Calculated properties

Task: estimate the DFT-HSE06 result for a vacant Se site (VSe) in zinc-blende SeZn (F-43m, #216) (total spin moment of 1 μB in the +1 charge state and 0 μB in the 0 charge state) (remark: one charge is never the lowest (negative U); one vibration describes it poorly; from an extrapolated curve; such barriers missed their lab check, and real ones can be far lower).
Answer: Marcus capture barrier (electron capture at charge +1) 0.01 eV, classical capture barrier from the configuration-coordinate curves (hole capture at charge 0) 0.03 eV and Marcus capture barrier (hole capture at charge 0) 0.02 eV

Q: What does DFT-HSE06 give for an Ir atom occupying a Ti lattice site (IrTi) in tetragonal O3SrTi (I4/mcm, #140) (total spin moment of 2 μB in the +1 charge state and 1 μB in the 0 charge state) (remark: the carrier changes its orbital on the way; depends on the cell's size; may include a distortion of the host itself; such barriers missed their lab check, and real ones can be far lower)?
A: The Marcus capture barrier (electron capture at charge +1) is 0.20 eV and the Marcus capture barrier (hole capture at charge 0) is 0.16 eV.

Task: estimate the DFT-HSE06 result for F on O's site next to a vacancy of O in alpha-quartz SiO2 (P3221) (net spin 0 μB at charge +1 and 1 μB at charge 0) (remark: one vibration describes it poorly; such barriers missed their lab check, and real ones can be far lower).
Answer: Marcus capture barrier (electron capture at charge +1) 0.03 eV and Marcus capture barrier (hole capture at charge 0) 0.84 eV

Q: What does DFT-r2SCAN give for the As-Si pair (As_Si–Si_i) in diamond cubic Si (total spin moment of 0 μB in the +3 charge state and 1 μB in the +2 charge state) (remark: one charge is never the lowest (negative U); the pair isn't bound at some charges; the carrier changes its orbital on the way; one charge would lose its carrier to a band; such barriers missed their lab check, and real ones can be far lower)?
A: The Marcus capture barrier (electron capture at charge +3) is 0.25 eV, the classical capture barrier from the configuration-coordinate curves (hole capture at charge +2) is 0.09 eV and the Marcus capture barrier (hole capture at charge +2) is 0.08 eV.

Task: estimate the DFT-r2SCAN result for an Au atom occupying an Al lattice site (AuAl) in wurtzite AlN (total spin moment of 2 μB in the 0 charge state and 1 μB in the -1 charge state) (remark: such barriers missed their lab check, and real ones can be far lower).
Answer: Marcus capture barrier (hole capture at charge -1) 0.56 eV

Task: estimate the HISS result for interstitial N in monoclinic ZrO2 (P21/c) (net spin 0 μB at charge -1 and 1 μB at charge -2) (remark: a lower electronic state was found; one charge is never the lowest (negative U); one vibration describes it poorly; the carrier changes its orbital on the way; the host also self-traps holes; from an extrapolated curve; such barriers missed their lab check, and real ones can be far lower).
Answer: Marcus capture barrier (hole capture at charge -2) 0.18 eV

Q: What does DFT-HSE06 give for a Re atom occupying a Ti lattice site (ReTi) in rutile O2Ti (total magnetization (μB): 1 for q = +2, 2 for q = +1, metastable minimum for q = +1) (remark: depends on the cell's size; such barriers missed their lab check, and real ones can be far lower)?
A: The Marcus capture barrier (electron capture at charge +2) is 0.03 eV.

Q: What does HISS give for a vacant Ca site (VCa) in CaF2 (Fm-3m, #225) (total spin moment of 0 μB in the 0 charge state and 1 μB in the -1 charge state) (remark: a lower electronic state was found; other motions may carry the capture; one vibration describes it poorly; such barriers missed their lab check, and real ones can be far lower)?
A: The Marcus capture barrier (electron capture at charge 0) is 0.61 eV.